Simulation summary

compound, symmetry, method, net magnetization [μB per atom]
CeRh3, Pm-3m, DFT-r2SCAN, 0.0